Within RPBE on rescaled PBEsol geometries, the solute Mo on the (111) surface of Ir (Fm-3m) (unreconstructed, with the B step (close-packed, with a triangular microfacet), on the vicinal (332) surface with terraces 12.5 Å wide, one Mo per 8.1 Å of step, with Mo attached to the step as an adatom) is found to have a Mo site moment, m(Mo) of 0.0 μB. Within DFT (r2SCAN), molybdenum diffusion via vacancies in Ru2Al3 (I4/mmm, tetragonal) (on Ru's site, paired with a vacancy of Ru) is found to have a local magnetic moment on Mo in the transition state of 0 μB, a relaxation volume at the saddle point of 8.8 Å^3, a minimum Mo-Al distance at the transition state of 2.59 angstrom and a minimum Mo-Ru distance at the transition state of 2.74 angstrom.